{"formula": "N vacancy with added F near the interface of Si3N4 on the polar faces of GaN", "case": "interface 1, GaN (0001) (Ga face)/amorphous Si3N4, d = 5.1 Å into the Si3N4", "xc": "r²SCAN", "remark": "one site in one model; one charge is only metastable; the same calculation in HSE06 missed its lab check", "(+2/+1) charge transition level above the VBM of GaN [eV]": 3.15}